{"formula": "isolated neutral Kr–I atom pair", "case": "lowest-energy state found, μ > 0 for I(δ+) polarity", "xc": "scalar-relativistic r2SCAN", "dipole moment (2.2 Å apart) [D]": -2.61, "dipole moment (2.4 Å apart) [D]": -2.34, "dipole moment (2.6 Å apart) [D]": -2.01, "dipole moment (2.8 Å apart) [D]": -1.65, "dipole moment (3 Å apart) [D]": -1.28, "dipole moment (3.25 Å apart) [D]": -0.89}
{"formula": "reaction of SiH3-NHSiH3 (H-rich nitride or polysilazane model cluster) with OH⁻ in water to break the Si–N bond", "case": "1 M etchant, 3 more waters treated explicitly, associative channel, distinct from the lowest-lying path found", "xc": "DLPNO-CCSD(T)/CBS//B3LYP-D4 plus ωB97M-V/SMD solvation", "remark": "this method missed its lab check; the vibrations don't confirm a saddle; ωB97M-V's Si-N barriers are far below those from measured etch rates", "Gibbs energy barrier at 25 °C (largest rise from the reactants or any minimum reached first) [kJ/mol]": 51.2}
{"formula": "amorphous SiO2 with 4.1 OH/nm²", "case": "tricarbonyl(1,3-cyclohexadiene)ruthenium adsorbed on a full inhibitor layer of trimethoxy(propyl)silane (bound by Si(nPr)(OMe)3 + H* → SiC5H13O2* + CH4O; 2.8 per nm²), 10 Pa gas pressure, 1.45 nm² cell", "xc": "transition-state theory on optB88-vdW//r2SCAN+rVV10", "remark": "not checked against measurements; one patch of a glass that a learned potential made; the slab has a lower form; with estimated vibrations", "log10 of the equilibrium fractional coverage by the intact molecule, ignoring reactions (250 °C)": -7.5}
{"formula": "Si(CH3)2* → SiCH3* + CH3* on Al-terminated θ-CuAl2(001)", "xc": "r2SCAN+rVV10//rev-vdW-DF2", "remark": "not checked against measurements", "reaction energy (each species adsorbed separately) [eV]": 0.19}
{"formula": "amorphous WO3 slab with a surface OH density of 4.1 per nm², modeling the native oxide on tungsten", "case": "reaction [C4H10O3P]* + Ru(tmm)(CO)3 → [C4H10O3P]Ru(tmm)(CO)2* + CO (Ru(tmm)(CO)3 = tricarbonyl(trimethylenemethane)ruthenium) at a full inhibitor layer of butylphosphonic acid (bound by BuPO3H2 + OH* → PC4H10O3* + H2O; 1.4 per nm²), less one molecule per cell,, A = 1.46 nm² per cell", "xc": "rev-vdW-DF2//r2SCAN+rVV10", "remark": "not checked against measurements; one patch of a glass that a learned potential made", "reaction energy (from the separated reactants to the adsorbed products) [eV]": 1.21, "reaction energy (from the separated reactants to the separated products) [eV]": 1.40}
{"formula": "hydroxylated monoclinic ZrO2(-111), with 4.5 bridging OH per nm²", "case": "reaction O-H* + HfCl4 → O-HfCl3* + HCl at a full inhibitor layer of aniline (bound by aniline + OH* → C6H6N* + H2O; 2.3 per nm²), less one molecule per cell,, 1.33 nm² cell", "xc": "optB88-vdW//r2SCAN+rVV10", "remark": "not checked against measurements; from a constrained structure, not a true saddle; the true top may be higher", "transition-state energy (relative to the separated reactants) [eV]": -1.85, "activation barrier (from the adsorbed state) [eV]": 0.84, "shift of the transition-state energy by the inhibitor (inhibited less uninhibited surface, each at its best site) [eV]": 0.26}
{"formula": "clean molybdenum (110) versus OH-terminated amorphous InGaZnO4 (6.9 OH/nm²)", "case": "initial uptake of MoO2Cl2 after the inhibitor (dimethylamino)trimethylsilane (100 Pa; a full layer wherever it stays), precursor partial pressure 10 Pa", "xc": "transition-state theory on r2SCAN+rVV10 (no better than guessing on published processes)", "remark": "this method missed its lab check on sticking probabilities; first steps on ideal surfaces, not a film's selectivity; one patch of a glass that a learned potential made; the slab has a lower form; this approach missed its lab check on selectivity; uptake on InGaZnO4 may be too low; uptake on Mo(110) may be too high", "log10 of the uptake rate on Mo(110) over that on InGaZnO4 (250 °C)": 23.9, "log10 of the uptake rate on Mo(110) over that on InGaZnO4 (400 °C)": 19.9}
{"formula": "gas-phase dissociative ionization e⁻ + AlMe(NEtMe) → Al(NEtMe)⁺ + CH3 + 2 e⁻", "xc": "r2SCAN-D4//ωB97X-D3(BJ)", "remark": "not checked against measurements", "thermochemical threshold energy at 0 K [eV]": 9.37}
{"formula": "cyclo[C(CHCH3)CHCHCHCH] adsorbed on Ir(211)", "xc": "RPBE//rev-vdW-DF2", "remark": "the same calculation in rev-vdW-DF2 missed its lab check on binding energies", "harmonic free energy of adsorption at 10 Pa (200 °C) [eV]": -0.63, "harmonic free energy of adsorption at 10 Pa (300 °C) [eV]": -0.32, "harmonic free energy of adsorption at 10 Pa (400 °C) [eV]": -0.01}
{"formula": "zinc-blende Ge0.5Si0.5", "case": "manganese substituting for silicon", "xc": "r2SCAN with HSE06 band edges", "remark": "less sure for a partly filled d or f shell; a charge may not be stable; this method missed its lab check", "transition level above valence band (-1/-2) [eV]": 1.00, "transition level below conduction band (-1/-2) [eV]": 0.10}
{"formula": "clean Ru(0001) surface", "case": "gain peak (mostly the rock of CH3 bonded to N; the higher in wavenumber of 2 such) in the infrared difference spectrum (after less before, reacting groups only, field normal to the surface, 20 cm-1 line width) of the step Hf(NMe2)4 → Hf(NMe2)3* + NMe2*, in-plane cell area of 1.0 nm²", "xc": "r2SCAN+rVV10", "remark": "not checked against measurements; the product may have lower forms", "infrared intensity gained (per cell, as that of one line of the same height) [km/mol]": 17}
{"formula": "Si at the position of one Hf atom in amorphous HfO2 between Ru(0001) electrodes", "case": "3.0 angstrom from the electrode's outer atomic plane at interface no. 1, bonding partners 5 O and 3 Ru, 10.5×10¹³ per square centimetre", "xc": "PBEsol", "remark": "one site in one model; includes another atom's leaving its site; includes a wider rearrangement of the stack; only its sign was checked against measurements", "shift of the electron barrier (positive if the effective work function rises) [eV]": -0.65}
{"formula": "MoP", "sg": "P-6m2, #187", "case": "substrate-free layer, 2.39 nm thick, parallel to the (0001) plane, 15 atomic planes, both outermost planes Mo, [11-20] transport at 300 K", "xc": "PBEsol + non-self-consistent spin-orbit coupling on rescaled r2SCAN geometries", "remark": "not checked against measurements", "ballistic conductance per width [G₀/nm]": 19.2, "ballistic conductance per cross-sectional area [×10¹⁵ S/m²]": 0.630, "ratio to the bulk's ballistic conductance per area": 1.00, "ratio to the bulk's conductivity (at the same constant relaxation time)": 0.667}
{"formula": "aqueous conversion of [Cd(C3H4N2)(OH)(H2O)4]⁺ (octahedral, singlet, ligand bound by 1 ring N, protonated at ring N) to [Cd(C3H4N2)(OH)(H2O)3]⁺ (trigonal bipyramidal, singlet, ligand bound by 1 ring N, protonated at ring N)", "case": "balanced by liquid water; ligand, in any protonation state: imidazole", "xc": "LC-ωPBE-D3(BJ)/SMD//B3LYP-D4 with no outer waters", "remark": "not checked against measurements", "standard Gibbs energy change at 25 °C [kJ/mol]": -7.9}
{"formula": "surface reaction COH_ads → CO_ads + H_ads on single-crystal Mo(321)", "xc": "harmonic transition-state theory on rev-vdW-DF2", "remark": "this method missed its lab check on barriers", "log10 of the forward rate constant in s⁻¹ (200 °C)": 9.5, "log10 of the forward rate constant in s⁻¹ (300 °C)": 10.1, "log10 of the forward rate constant in s⁻¹ (400 °C)": 10.6, "log10 of the backward rate constant in s⁻¹ (300 °C, per site at unit coverages)": -1.8}
{"formula": "F-bearing a-HfO2 + 6.7 HF(ads)/nm² in a rearranged geometry", "case": "surface area of 1.20 nm² per cell", "xc": "r2SCAN+rVV10", "remark": "a rebuilt layer, which a real surface needn't reach; from a provisional projection; one patch of a glass that a learned potential made", "mean F-Hf ICOHP (added F bonded to 2 Hf, with at least one of those over 0.6 Å above it) [eV]": -3.90, "mean F-Hf bond order ICOBI (added F bonded to 2 Hf, with at least one of those over 0.6 Å above it)": 0.40}